First-principles data

a mean-field microkinetic model on rev-vdW-DF2 (worse than guessing on published processes) run on thermal atomic layer deposition of Rh on Rh(111) using RhH(PF3)4, O2 and H2, pulsed in that order, doses: 10 Pa for 2 s then 100 Pa for 10 s then 100 Pa for 10 s, with 5 s purges (remark: this model missed its lab check; no growth of Rh; that may be false, as this functional puts deposition too far uphill; the precursor alone deposits more if its residues can form a compound; a gap in growth may be false, as a full layer can jam in the model) finished: net Rh GPC at 300 °C = 0.017 atoms/nm²
a mean-field microkinetic model on RPBE//rev-vdW-DF2 (worse than guessing on published processes) run on RhSi growth on the Si-terminated (011) surface of MnP-type RhSi (lattice parameters b < a < c) by thermal ALD with (C5H5)Rh(C2H4)2 first and Si3H8 second, doses: 10 Pa for 2 s then 100 Pa for 10 s, with 5 s purges (remark: this model missed its lab check; the model has no sink for the precursor's carbon, so any that stays limits growth; no growth of RhSi; that may be false, as this functional puts deposition too far uphill) finished: net Rh GPC at 100 °C = 0.00 atoms/nm², net Si GPC at 100 °C = 0.00 atoms/nm², net Rh GPC at 400 °C = 0.00 atoms/nm², net Si GPC at 400 °C = 0.00 atoms/nm²